Calculated properties

According to r2SCAN+rVV10, dysprosium chloride (space group Cmcm) has a C$_{44}$ of 9.0 GPa, a C$_{55}$ of 32.8 GPa and a C$_{66}$ of 14.1 GPa.